- hydrogen-passivated Si0.5Ge0.5(100)-2×1 surface with a single H bonded to every dimer atom, etch step (*Ge)(*Si)Ge(OH)2 + H2O(g) + H2O(g) → (*Si)Ge(OH)3 + *GeH + H2O(g) (H2O breaking the Ge-Ge back bond, with a second H2O as the proton's relay; once the site has reacted with 1 H2O), at the Ge that starts bonded to O at 1.79, O at 1.80, Si at 2.40 and Ge at 2.44 Å, whose 2.44 Å bond breaks, 1.22 nm² cell: r²SCAN+rVV10 (remark: one random arrangement of the alloy) Ge-O distance at the transition state (a bond that the reaction forms) 1.84 Å, O-H distance at the transition state (a bond that the reaction forms) 1.03 Å, Ge-H distance at the transition state (a bond that the reaction forms) 1.87 Å, transition-state O-H bond length, shorter of the two bonds broken 1.22 angstrom, transition-state O-H bond length, longer of the two bonds broken 1.54 angstrom, TS bond distance of the Ge–Ge bond cleaved in the reaction 3.68 angstrom
- hydrogen-terminated germanium (111) with one Ge-H bond per top-layer atom, etch step (*Ge)3Ge(OH) + H2O(g) + NH3(g) → (*Ge)2Ge(OH)2 + *GeH + NH3(g) (H2O breaking the Ge-Ge back bond, with NH3 as the proton's relay), 1.25 nm² cell: r²SCAN+rVV10 Ge-O distance at the transition state (a bond that the reaction forms) 1.85 Å, N-H distance at the transition state (a bond that the reaction forms) 1.02 Å, Ge-H distance at the transition state (a bond that the reaction forms) 1.75 Å, oxygen–hydrogen separation in the transition state for the bond that breaks 2.11 angstrom, nitrogen–hydrogen separation in the transition state for the bond that breaks 1.58 angstrom, TS bond distance of the Ge–Ge bond cleaved in the reaction 3.07 angstrom